DFT results

PBEsol on r2SCAN geometries predicts that an excess Sb atom in non-crystalline Si2N2O (Fermi level at mid-gap) (remark: not checked against measurements; a learned potential made the glass; the guest binds to a flaw of the glass in some cells; this method may prefer other sites) has an energetically favoured charge state of 1 e. DD-PBE0 on r2SCAN geometries gives an extra Ir atom in hydrogenated amorphous silicon nitride (SiN:H) with 20% H (Fermi level at mid-gap) (remark: not checked against measurements; the glass is a bond-switching model; no lower charge was tried) an energetically favoured charge state of -1 e. r²SCAN predicts that one extra Al atom in amorphous SiC:H containing 42% H (Fermi level at mid-gap) (remark: not checked against measurements; the glass is a bond-switching model; no lower charge was tried) has an energetically favoured charge state of 0.00 e. HSE06 on r2SCAN geometries gives Sn on Si's site at the 90° Shockley partial in Si [Fd-3m] (Burgers vector 1/6⟨112⟩, line along ⟨110⟩, glide plane (111), core structure: glide set, with the single-period reconstruction, one defect per 15.4 Å of line) (remark: not checked against measurements) a most stable charge state at the dislocation core with the Fermi level at mid-gap of 0.00 e and a lowest-formation-energy charge state in the bulk crystal, E_F at midgap of 0.00 e. r²SCAN predicts that an extra Sn atom in amorphous Si3N4 (Fermi level at mid-gap) (remark: not checked against measurements; a learned potential made the glass; no lower charge was tried; the guest binds to a flaw of the glass in some cells) has an energetically favoured charge state of 0.00 e. DD-PBE0 on r2SCAN geometries predicts that an interstitial Sc atom in amorphous hydrogenated silicon carbonitride, a-SiCN:H, containing 39 at.% H (Fermi level at mid-gap) (remark: not checked against measurements; the glass is a bond-switching model) has an energetically favoured charge state of 1 e. DD-PBE0 on r2SCAN geometries predicts that an excess K atom in non-crystalline TiSi2O6 (Fermi level at mid-gap) (remark: not checked against measurements; a learned potential made the glass) has an energetically favoured charge state of 1 e. r2SCAN+rVV10 on r2SCAN geometries predicts that an excess Cu atom in non-crystalline TiSi2O6 (Fermi level at mid-gap) (remark: not checked against measurements; a learned potential made the glass) has an energetically favoured charge state of 1 e. HSE06 on r2SCAN geometries gives an excess Mg atom in non-crystalline Ta2O5 (Fermi level at mid-gap) (remark: not checked against measurements; a learned potential made the glass) an energetically favoured charge state of 2 e. r²SCAN predicts that an extra Ru atom in amorphous Si3N4 (Fermi level at mid-gap) (remark: not checked against measurements; a learned potential made the glass; the guest binds to a flaw of the glass in some cells) has an energetically favoured charge state of 0.00 e. PBEsol on r2SCAN geometries predicts that an excess Zn atom in non-crystalline LaAlO3 (Fermi level at mid-gap) (remark: not checked against measurements; a learned potential made the glass) has an energetically favoured charge state of 2 e. r2SCAN+rVV10 on r2SCAN geometries predicts that an excess Mg atom in non-crystalline SiO2 (Fermi level at mid-gap) (remark: not checked against measurements; a learned potential made the glass) has an energetically favoured charge state of 2 e. DD-PBE0 on r2SCAN geometries predicts that amorphous SiOₓ (x = 1.75) containing one interstitial Na atom (Fermi level at mid-gap) (remark: not checked against measurements; the glass is a bond-switching model) has an energetically favoured charge state of 1 e. PBEsol on r2SCAN geometries predicts that a single Ru impurity in organosilicate low-k glass (SiCOH) with one methyl group for each three Si (Fermi level at mid-gap) (remark: not checked against measurements; the glass is a bond-switching model; this method may prefer other sites) has an energetically favoured charge state of 0.00 e. DD-PBE0 on r2SCAN geometries gives an excess Na atom in non-crystalline Y2Si2O7 (Fermi level at mid-gap) (remark: not checked against measurements; a learned potential made the glass) an energetically favoured charge state of 1 e. HSE06 on r2SCAN geometries gives an excess K atom in non-crystalline Zn2SiO4 (Fermi level at mid-gap) (remark: not checked against measurements; a learned potential made the glass) an energetically favoured charge state of 1 e. HSE06 on r2SCAN geometries predicts that germanium interstitial at the 30° Shockley partial in germanium [Fd-3m, no. 227] (Burgers vector 1/6⟨112⟩, line along ⟨110⟩, glide plane (111), core structure: glide set, with its core atoms paired along the line, one defect per 16.1 Å of line) (remark: not checked against measurements; an electronic state is unsure) has a most stable charge state at the dislocation core with the Fermi level at mid-gap of 0.00 e, a lowest-formation-energy charge state in the bulk crystal, E_F at midgap of 0.00 e and a (+2/0) transition level above the bulk valence band maximum for the defect in bulk material of 0.34 eV. r²SCAN predicts that an excess Ru atom in non-crystalline In2O3 (Fermi level at mid-gap) (remark: not checked against measurements; a learned potential made the glass; charge or spin leaves the guest in some cells; an electronic state is unsure) has an energetically favoured charge state of 4 e. r2SCAN+rVV10 on r2SCAN geometries predicts that an excess Mo atom in non-crystalline Zn2SiO4 (Fermi level at mid-gap) (remark: not checked against measurements; a learned potential made the glass; a higher charge may be more stable) has an energetically favoured charge state of 3 e. PBEsol on r2SCAN geometries predicts that one Co atom dissolved in the fluorosilicate dielectric (SiOF) with 7% F (Fermi level at mid-gap) (remark: not checked against measurements; the glass is a bond-switching model) has an energetically favoured charge state of 1 e. HSE06 on r2SCAN geometries gives Mg interstitial at a perfect basal screw dislocation in gallium(III) nitride [P63mc, no. 186] (Burgers vector 1/3⟨11-20⟩, line along ⟨11-20⟩, core structure: shuffle set, in the middle of a six-membered ring, one defect per 12.7 Å of line) (remark: not checked against measurements) a most stable charge state at the dislocation core with the Fermi level at mid-gap of 0.00 e, a lowest-formation-energy charge state in the bulk crystal, E_F at midgap of 2 e, a charge transition level ε(+2/+1) at the dislocation core, relative to the bulk VBM of 1.44 eV and a charge transition level ε(+1/0) at the dislocation core, relative to the bulk VBM of 1.59 eV. HSE06 on r2SCAN geometries predicts that an excess Al atom in non-crystalline TiSi2O6 (Fermi level at mid-gap) (remark: not checked against measurements; a learned potential made the glass; the cell was lower at charge +2, which isn't counted) has an energetically favoured charge state of 3 e. DD-PBE0 on r2SCAN geometries gives an extra Zn atom in amorphous Al2O3 (Fermi level at mid-gap) (remark: not checked against measurements; a learned potential made the glass) an energetically favoured charge state of 2 e. r²SCAN gives an extra In atom in amorphous SiO2 of low density (Fermi level at mid-gap) (remark: not checked against measurements; the glass is a bond-switching model) an energetically favoured charge state of 1 e. HSE06 on r2SCAN geometries gives an interstitial Rb atom in amorphous hydrogenated silicon carbonitride, a-SiCN:H, containing 39 at.% H (Fermi level at mid-gap) (remark: not checked against measurements; the glass is a bond-switching model) an energetically favoured charge state of 1 e. DD-PBE0 on r2SCAN geometries predicts that amorphous SiOₓ (x = 1.5) containing one interstitial Ga atom (Fermi level at mid-gap) (remark: not checked against measurements; the glass is a bond-switching model) has an energetically favoured charge state of 1 e. DD-PBE0 on r2SCAN geometries predicts that an excess Cu atom in non-crystalline MgSiO3 (Fermi level at mid-gap) (remark: not checked against measurements; a learned potential made the glass) has an energetically favoured charge state of 1 e. DD-PBE0 on r2SCAN geometries gives Ga dissolved interstitially in a-Si:H with 10% H (Fermi level at mid-gap) (remark: not checked against measurements; a learned potential made the glass; the cell was lower at charge 0, which isn't counted) an energetically favoured charge state of 1 e. r²SCAN gives an extra Cu atom in phosphosilicate glass with one P to eight Si (Fermi level at mid-gap) (remark: not checked against measurements; the glass is a bond-switching model) an energetically favoured charge state of 1 e. r2SCAN+rVV10 on r2SCAN geometries predicts that an extra Cu atom in amorphous SrTiO3 (Fermi level at mid-gap) (remark: not checked against measurements; a learned potential made the glass) has an energetically favoured charge state of 1 e. PBEsol on r2SCAN geometries predicts that an extra Zn atom in organosilicate glass (SiCOH), CH2 bridge fraction 25% (Fermi level at mid-gap) (remark: not checked against measurements; the glass is a bond-switching model; no lower charge was tried) has an energetically favoured charge state of 0.00 e. PBEsol on r2SCAN geometries predicts that an extra Al atom in amorphous ZrSiO4 (Fermi level at mid-gap) (remark: not checked against measurements; a learned potential made the glass) has an energetically favoured charge state of 3 e.